compound	case	method	remark	result
the reaction SiHF2* → SiF2* + H* on Si-terminated NiSi2(111)	-	optB88-vdW//rev-vdW-DF2	not checked against measurements	reaction energy at infinite separation of the adsorbed species 0.24 eV
amorphous Si₂N₂O surface terminated with 1.7 NH₂, 3.4 OH and 3.4 NH groups per nm²	reaction O-H* + GeCl4 → O-GeCl3* + HCl, 1.18 nm² of surface per supercell	ωB97M-V//r²SCAN+rVV10	not checked against measurements; its edge-sharing tetrahedra may be unusually reactive; one patch of a glass that a learned potential made; the adsorbed by-product has given its proton to another atom; the slab has a lower form	energy change of reaction from isolated reactants to adsorbed products -0.51 eV; energy required to desorb the gaseous product 0.34 eV
conversion of adsorbed CCHCHC(O)CHC and adsorbed oxygen into adsorbed CCHC(O)CHCC and adsorbed OH on Mo(110)	-	optB88-vdW//rev-vdW-DF2	not checked against measurements	reaction energy at infinite separation of the adsorbed species 1.11 eV
bare W(110)	reaction HfCp2Me2 → Hf(C5H5)2Me* + Me* (HfCp2Me2 = bis(cyclopentadienyl)dimethylhafnium) at a full inhibitor layer of bis(dimethylamino)dimethylsilane (bound by SiMe2(NMe2)2 → SiC4H12N* + C2H6N*; 1.3 per nm²), 1.48 nm² cell	r²SCAN+rVV10	not checked against measurements; the inhibitors move aside, over an unknown barrier	energy change of reaction from isolated reactants to adsorbed products 0.84 eV
reaction Ta(N(CH3)2)3N* → Ta(N(CH3)2)3* + N* on N-terminated ε-TaN(10-11)	-	RPBE//rev-vdW-DF2	this method puts whole depositions too far uphill	reaction energy at infinite separation of the adsorbed species 0.79 eV
NCCN_ad → 2 CN_ad on Ru(0001)	-	optB88-vdW//rev-vdW-DF2	not checked against measurements	reaction energy at infinite separation of the adsorbed species -1.12 eV
CH₂C(C)CH₂(ads) → CH₂CCH₂(ads) + C(ads) on θ-CuAl₂(001) with Al termination	-	rev-vdW-DF2	not checked against measurements; the surface itself rearranges	reaction energy at infinite separation of the adsorbed species 0.61 eV
reaction Mo((CH3)3CN)2(NH)* → Mo((CH3)3CN)(NH)* + (CH3)3CN* on Mo/N-terminated β-Mo2N(001)	-	rev-vdW-DF2	this method puts whole depositions too far uphill; the program warned about an electronic state	reaction energy at infinite separation of the adsorbed species -0.08 eV
dimerized Si(100)-(2×1) with one terminal Si-H bond per dimer atom	etch step F2(g) → F (on a further Si and a further Si) + F (on a further Si), with the surface's Si-Si and Si-Si parted (the first reaction of F2 near the Si-O back bond of (*O)2(*SiH)SiH; O inserted in two of its back bonds), simulation box with 1.18 nm² in-plane area	RPBE//r²SCAN+rVV10	not checked against measurements	energy of the product state with respect to the non-interacting reactants -4.59 eV
amorphous HfO₂ surface with an OH density of 6.7 nm⁻²	reaction [C6H5N]H* + Hf(NEtMe)4 → [C6H5N]Hf(NEtMe)3* + HNEtMe (Hf(NEtMe)4 = tetrakis(ethylmethylamido)hafnium) at a full inhibitor layer of aniline (bound by aniline + OH* → C6H6N* + H2O; 4.2 per nm²), 1.19 nm² of surface per supercell	optB88-vdW//r²SCAN+rVV10	not checked against measurements; one patch of a glass that a learned potential made	energy change of reaction from isolated reactants to adsorbed products 1.32 eV; reaction energy including product desorption, relative to the separated reactants 0.89 eV
Ir(CH₂CHCH₂)₂* + H* → Ir(CH₂CHCH₂)* + CH₃CHCH₂* step on the (110) surface of IrAl with mixed Al/Ir termination	-	rev-vdW-DF2	this method puts whole depositions too far uphill; a bond is so stretched that an adsorbate may be little more than its pieces	reaction energy at infinite separation of the adsorbed species -0.07 eV
Al(CH₃CH(CH₂)CH₃)I2* → Al(CH₃CH(CH₂)CH₃)I* + I* on the Al-terminated Al₃Ta(110) surface	-	RPBE//rev-vdW-DF2	this method puts whole depositions too far uphill	reaction energy at infinite separation of the adsorbed species 0.02 eV